Calculated properties

[r2SCAN] Ag2GeTe3 [Cm], neutral silver-on-germanium antisite defect (Ag_Ge), 30-atom supercell: DOS within ~0.4 eV of EF = 0.364 states/eV per atom
[LDA] YInSe3 [P3m1]: orientationally averaged effective hole mass (harmonic average) = 0.440 m₀